DFT results

The (100) surface of InGa4P4Sb (Imm2) (7.9 Å film) was studied in GGA-PBEsol, where its ionization energy equals 5.12 eV.